{"compound": "laurionite-type Pb(OH)Br", "method": "r2SCAN", "electron mass (along b) [m_e]": 0.46, "electron mass (along a) [m_e]": 0.93, "electron mass (along c) [m_e]": 2.7}